Simulation summary

With r²SCAN, we obtain for an O vacancy (charge +1; the missing O was bonded to 1 In, 1 Ga and 2 Zn; nearest metals Ga at 1.6 Å, In at 2.1 Å, Zn at 2.2 Å, Zn at 2.9 Å and Zn at 2.9 Å) in amorphous In-Ga-Zn oxide (In:Ga:Zn = 5:1:6) (remark: not checked against measurements; a learned potential made the glass; it may ionize in a larger cell; this form is never the stable one in HSE06) a standard deviation of the whole ESR pattern from In, Ga and H hyperfine splittings of 139.5 mT, a standard deviation of the whole ESR pattern from In, Ga and H hyperfine splittings (without the nucleus that adds most) of 30.9 mT and a participation ratio of the spin (as a share of a cell of about 160 atoms) of 0.068.
With ωB97M-V//ωB97X-D3(BJ), we obtain for gaseous Te(vinyl)⁺ (cation of: vinyltellurium) a ground-state spin multiplicity of 3.
Calculations on the gas-phase reaction GeCl3(O2CH) → GeCl3 + O2CH with PBE0-D3(BJ) (remark: not checked against measurements) yield a bond dissociation enthalpy at 298 K of 342.0 kJ/mol and a reaction entropy at 298 K and 1 bar of 179 J/(mol K).
Calculations on the reaction O-H* + Ti(NMe2)4 → O-Ti(NMe2)3* + HNMe2 (first ligand exchange) on hydroxylated monoclinic ZrO2(-111), with 4.5 bridging OH per nm² (1.33 nm² cell) with ωB97M-V//r2SCAN+rVV10 (remark: not checked against measurements) yield an adsorption energy before reaction (negative if bound) of -1.82 eV, a reaction energy (from the separated reactants to the separated products) of -1.69 eV, a reaction energy (from the separated reactants to the separated products, at the best site found) of -3.12 eV, a reaction energy (from the separated reactants to the adsorbed products, before desorption) of -1.83 eV and a desorption energy of the gaseous product of 0.13 eV.
Calculations on V_HfV_Si in dihafnium silicide (space group I4/mcm) with PBEsol + transition-state theory with r2SCAN vibrations (remark: the same calculation in r2SCAN missed its lab check on diffusion in compounds; a lower path may exist) yield a log10 of the defect's own diffusion coefficient in cm²/s at 300 °C (in the basal plane) of -15.8.
With PBEsol (partly with r2SCAN force constants) + T-matrix and Boltzmann transport, we obtain for a substitutional Sc impurity at the Zn site in zinc monoxide (charge +1, no free-carrier scattering, averaged over directions) (remark: the same calculation in r2SCAN missed its lab check on dopants that give free carriers; the defect's scattering is probably a little low) a threshold defect concentration (lowering the lattice thermal conductivity at 300 K by 10%) of 7.5e+19 cm⁻³.
Calculations on a Hf interstitial defect in germanium (in the lowest form on its migration path) with HSE (remark: the same calculation in r2SCAN missed its lab check) yield a relaxation volume (charge +2, Fermi level at the valence band top) of 22.7 Å³ and a relaxation volume (charge +2, Fermi level at the conduction band bottom) of 38.9 Å³.
With rev-vdW-DF2//r2SCAN+rVV10, we obtain for the reaction O-H* + ZnEt2 → O-ZnEt* + C2H6 (first ligand exchange) on hydroxylated anatase TiO2(001) with 4.7 terminal OH/nm² (1.28 nm² cell) (remark: r2SCAN+rVV10 missed its lab check on barriers) an activation barrier (from the adsorbed state) of 0.32 eV, a transition-state energy (relative to the separated reactants) of -0.18 eV, a reverse barrier (from the adsorbed products) of 1.61 eV and an overall barrier (largest rise from any state to a later one, desorption included) of 0.32 eV.
Calculations on the reaction Rh(CH2CHCHCH2)(Cp)* → Rh(CH2CHCCH2)(Cp)* + H* on Rh(111) with harmonic transition-state theory on RPBE//rev-vdW-DF2 yield a log10 of the forward rate constant in s⁻¹ (200 °C) of 4.5, a log10 of the forward rate constant in s⁻¹ (300 °C) of 5.9, a log10 of the forward rate constant in s⁻¹ (400 °C) of 6.8, a log10 of the backward rate constant in s⁻¹ (300 °C, per site at unit coverages) of -0.4 and a log10 of the reaction probability per collision from the gas (300 °C) of -6.7.
With B2GP-PLYP-D3(BJ)//ωB97X-D3(BJ), we obtain for the gas-phase dissociative electron attachment e⁻ + SeH(SMe) → Se(SMe)⁻ + H (remark: not checked against measurements) a thermochemical threshold energy at 0 K of 0.89 eV.
Calculations on the reaction OH(surface) + HCl(g) → Cl(surface) + H2O(g) on a-Al2O3 with surface OH (rearranged structure) after OH → Cl exchange at 0.9 sites/nm² (1.11 nm² cell) with HSE06//r2SCAN+rVV10 (remark: not checked against measurements; one patch of a glass that a learned potential made) yield a mean reaction energy (from zero up to this coverage) of -0.39 eV.
Calculations on an O atom (neighbours Ga at 1.88 Å (which has 4 O), Zn at 2.04 Å (3 O), In at 2.12 Å (5 O), Zn at 2.15 Å (5 O); 2.56 Å from the defect) at an O vacancy (charge 0; the missing O was bonded to 2 In and 2 Zn; nearest metals In at 1.8 Å, Zn at 2.0 Å, Zn at 2.1 Å, In at 2.4 Å and Zn at 3.2 Å) in amorphous In-Ga-Zn oxide (In:Ga:Zn = 3:1:1) with LAK on r2SCAN geometries (remark: such values missed their lab check; a learned potential made the glass) yield a quadrupole coupling C_Q of ¹⁷O of 2.52 MHz and a field-gradient asymmetry η of 0.69.
Calculations on near-interface H interstitial in the m-ZrO2(001)/a-SiO2 stack (4.7 Å into the monoclinic ZrO2 from interface 1, bonded to 1 O at charge +1, bonded to 3 Zr at charge -1, Fermi level at the VBM of monoclinic ZrO2, against H2 molecules) with r²SCAN (remark: one site in one model; not checked against measurements) yield a formation energy (charge +1) of -1.96 eV and a formation energy (charge -1) of 4.45 eV.
Calculations on SiGe (space group F-43m) doped with 8.7×10²⁰ cm⁻³ Sn occupying 3.7% of the Ge sublattice (ordered alloy, periodic array of neutral dopants, at the undoped r2SCAN lattice, no spin-orbit coupling) with r²SCAN (remark: not checked against measurements) yield a band velocity relative to the undoped band's (corrected for the array's band folding, conduction band, at the level that one electron per dopant would reach) of 1, a spectral weight kept by the unfolded band (conduction band, at the level that one electron per dopant would reach) of 99 %, a share of the band on Sn (conduction band, at the level that one electron per dopant would reach) of 2.0 % and a share of the band on the replaced atom before doping (conduction band, at the level that one electron per dopant would reach) of 2.0 %.
Calculations on anion fragmentation (P(CF3)2⁻ → P(CF3) + CF3⁻, gas phase) with ωB97M-V//ωB97X-D3(BJ) (remark: not checked against measurements) yield a dissociation energy at 0 K of 3.88 eV.
With binary-encounter-Bethe (BEB) theory on Hartree-Fock orbitals with an ωB97M-V threshold, we obtain for gaseous V(NMe2)4 (name: tetrakis(dimethylamido)vanadium) (remark: not checked against measurements; Hartree-Fock's electronic state may differ from DFT's) an electron-impact ionization rate coefficient (Maxwellian electrons, kT = 2 eV) of 1.4e-15 m³/s, an electron-impact ionization rate coefficient (Maxwellian electrons, kT = 3 eV) of 8.2e-15 m³/s, an electron-impact ionization rate coefficient (Maxwellian electrons, kT = 5 eV) of 4.6e-14 m³/s and an electron-impact ionization rate coefficient (Maxwellian electrons, kT = 10 eV) of 2.3e-13 m³/s.
With binary-encounter-Bethe (BEB) theory on Hartree-Fock orbitals with an ωB97M-V threshold, we obtain for gaseous Rh(MeCp)(CO) (name: carbonyl(methylcyclopentadienyl)rhodium) (remark: not checked against measurements; Hartree-Fock's electronic state may differ from DFT's; a ground state's spin is unsure) a total electron-impact ionization cross section at 50 eV of 20.0 Å², a total electron-impact ionization cross section at 70 eV of 21.4 Å², a total electron-impact ionization cross section at 100 eV of 21.1 Å², a total electron-impact ionization cross section at 200 eV of 17.2 Å², a total electron-impact ionization cross section at 500 eV of 10.3 Å² and a total electron-impact ionization cross section at 1000 eV of 6.31 Å².
Calculations on the gas-phase oxidative addition RhCp + SiH2Cl2 → Rh(SiH2Cl)CpCl with ωB97X-D3(BJ) yield a reaction entropy at 298 K and 1 bar of -161.0 J/(mol K) and a zero-point contribution to the reaction enthalpy of 6.0 kJ/mol.
Calculations on a surface Si atom (bonded to 4 Ni and Si, and to Si of the adsorbate; 0.2 Å above the adsorbate-free surface's top heavy atom) beside reacted SiMe3Cl (split into C3H9Si (on Si) and Cl (on Si)) on pristine (010) facet of Pnma NiSi (smallest lattice constant b) (coverage 0.89 per nm²) with r2SCAN ΔSCF on r2SCAN+rVV10 geometries (remark: its lab check passed, but had no case like this; the thin slab distorts; the surface is metastable, as it has a lower form; other products may be lower) yield a core-level Si 2p3/2 binding energy (from the Fermi level, calibrated to one measured line) of 98.87 eV, a core-level Si 2p3/2 binding-energy shift (relative to the substrate's own line) of -0.69 eV, an initial-state part of the Si 2p3/2 shift (relative to the substrate's own line) of -0.69 eV and a final-state (screening) part of the Si 2p3/2 shift (relative to the substrate's own line) of 0.00 eV.
With RPBE on rescaled r2SCAN geometries (VASP), we obtain for Si_Sc at the (111) APB in scandium trialuminide (space group Pm-3m) (with a shift of 1/2[1-10]) (remark: not checked against measurements; the reference site may not be converged) a segregation energy (on the site nearest the fault plane, negative if bound) of -0.844 eV.
With ωB97M-V//ωB97X-D3(BJ), we obtain for the electron-attachment-induced fragmentation of vapor-phase SnF2Br into SnF2⁻ and neutral Br (remark: not checked against measurements) a thermochemical threshold energy at 0 K of -0.07 eV.
Calculations on [Ce(OH)4(H2O)2] in water (distorted octahedral, singlet) with ωB97M-V/SMD//B3LYP-D4 with no outer waters yield an intrinsic atomic orbital charge on Ce of 1.32 e, a mean intrinsic atomic orbital charge per hydroxide ligand of -0.41 e, a mean intrinsic atomic orbital charge per water ligand of 0.16 e and an intrinsic atomic orbital charge on the most positive H of 0.428 e.
Calculations on the aqueous cleavage of the Al-O bond of Al(OH)2(H2O)-OSi(OH)3 (a cluster model of a silicate of Al) by NH2OH (by its O) (3 further explicit waters, etchant at 1 mol/L, a path on which the metal first binds the new group) with PBE0-D3(BJ)/SMD//B3LYP-D4 (remark: this method missed its lab check; includes the metal's uptake of water; the metal may hold too few waters; forms with a further bridge, which can be much lower, were left out) yield a Gibbs energy of the reactant complex relative to the separated reactants (25 °C) of -37.5 kJ/mol, a Gibbs energy of the first transition state relative to the separated reactants (Al-O forms, 25 °C) of 6.5 kJ/mol, a Gibbs energy of the first intermediate relative to the separated reactants (with the bond whole and a new group other than water on the metal, 25 °C) of -32.1 kJ/mol, a Gibbs energy of the second transition state relative to the separated reactants (2 H transfers, 25 °C) of 20.2 kJ/mol, a Gibbs energy of the second intermediate relative to the separated reactants (with the bond whole and a new group other than water on the metal, 25 °C) of 1.7 kJ/mol and a Gibbs energy of the third transition state relative to the separated reactants (Al-O breaks, 25 °C) of 8.4 kJ/mol.
Calculations on P42/nmc-phase HfO2 with 12.5% Mo cation substitution compensated by vacancies on 6.25% of the cation sites (stress-free, one quasi-random Hf26Mo4O64 cell) with r²SCAN (remark: not checked against measurements; the tetragonal cell is distorted, and is tetragonal only on average) yield a shortest edge of the pseudocubic cell of 5.051 Å, a middle edge of the pseudocubic cell of 5.074 Å and a longest edge of the pseudocubic cell of 5.280 Å.